First-principles data

Compound; Space group; Case; Method; Remark; Relaxation volume of the defect with charge -1, electron chemical potential at the VBM [Å³]; Trace of the relaxation volume tensor for q = -1, EF at the CBM [Å³]
quartz (SiO2); P3_221; P interstitial, in the lowest form on its migration path; r2SCAN; "a rival form or path lies close; not checked against measurements"; 41.1; 26.2